First-principles data

Within r2SCAN, Pd2IrTe3 [Pnma] is found to have a mass density of 10.21 g/cm3, a ΔE vs. competing phases of 126 meV/atom, a crystal binding energy relative to isolated atoms of 3.93 eV atom⁻¹ and a DOS at the Fermi level of 0.67 per eV per atom. the (001) MgCoGe surface [P4/nmm] was studied in RPBE, where its E_ads(C) from RPBE equals 3.47 eV, its E_ads of CH3 (RPBE) equals 0.77 eV and its ΔE(*C) − ΔE(*CH3) (GGA-RPBE) equals 2.70 eV. Within r2SCAN, the point defect V_Sr^{0} in Sr3Ag2As3 [C2/c] (under strontium-rich conditions) is found to have a formation energy E_f of 4.84 eV. Within r2SCAN, Hf3Ni4Si4 [Immm] is found to have a theoretical VBM–CBM gap of 0.00 eV. Within r2SCAN+D4, the point defect V_Se^{0} in GaAl2Se3 [P-3] is found to have a net moment change per monovacancy (ΔM_vac) of 0.00 μ_B. TcGe2 [I4/mmm] was studied in r2SCAN, where its E_f equals 0.01 eV atom⁻¹. Within r2SCANh, La16AgBiIn14O48 [P-1] is found to have a theoretical VBM–CBM gap of 1.59 eV. Within r2SCAN, CePt8 [R32] is found to have a compression modulus of 220 GPa. the (010) Ni3Sb surface [Cmcm] (slab: large) was studied in r2SCAN, where its r2SCAN-calculated fluorine adsorption energy ΔE_F equals 0.01 eV. Within r2SCAN+rVV10, Ti3Al2N2 [R-3m] (remark: the magnetic order is undecided) is found to have a maximum local moment m_max of 0.13 μ_B, a magnetisation μ_0M of 0.08 T and an absolute spin polarisation at the Fermi level of 42 %. CoCu6Sn6Sb2 [P-3m1] was studied in r2SCAN (remark: the magnetic order is undecided), where its net magnetic moment μ equals 0.00 μB/atom. La6TcO12 [R-3] was studied in r2SCAN (remark: the magnetic order is undecided), where its net magnetic moment μ equals 0.05 μB/atom.